DFT results

the gas-phase bond fission of ZrF$_{4}$(CO) yielding ZrF$_{3}$(CO) + F was studied in PBE0-D3(BJ)//ωB97X-D3(BJ) (remark: not checked against measurements), where its D_0 equals 6.12 eV.
Si(NCO)$_{2}$(g) dissociating to Si(NCO)(g) and NCO(g) was studied in PBE0-D3(BJ)//ωB97X-D3(BJ) (remark: not checked against measurements), where its D_0 equals 4.66 eV.
Within PBE0-D3(BJ)//ωB97X-D3(BJ), the gas-phase bond fission of VCl$_{3}$I yielding VCl$_{2}$I + Cl (remark: not checked against measurements) is found to have a D_0 of 3.07 eV.
the gas-phase bond fission of PtOCl yielding PtCl + O was studied in CCSD(T)//ωB97X-D3(BJ) (remark: not checked against measurements; some of this molecule's thresholds have a large triples correction; a ground state's spin is unsure), where its D_0 equals 4.08 eV.
TeH(NCO)(g) dissociating to TeH(g) and NCO(g) was studied in B2GP-PLYP-D3(BJ)//ωB97X-D3(BJ) (remark: not checked against measurements), where its D_0 equals 2.50 eV.
the gas-phase dissociation TiCp(OH) → TiCp + OH was studied in ωB97M-V//ωB97X-D3(BJ) (remark: not checked against measurements; a ground state's spin is unsure), where its D_0 equals 5.51 eV.
IrH(CO)(g) dissociating to IrH(g) and CO(g) was studied in ωB97M-V//ωB97X-D3(BJ) (remark: not checked against measurements; unsure, as CCSD(T) disagrees; includes a large, rough spin-orbit shift), where its D_0 equals 2.09 eV.
the gas-phase dissociation HfF4(OMe2) → HfF3(OMe2) + F was studied in PBE0-D3(BJ)//ωB97X-D3(BJ) (remark: not checked against measurements), where its D_0 equals 6.85 eV.